Computed values

| Formula | Symmetry | Functional | Remark | Density of states within about 0.2 eV of the Fermi level [states/eV per atom] |
|---|---|---|---|---|
| NiPdSn8 | C222 | DFT-PBEsol | doubtful | 0.347 |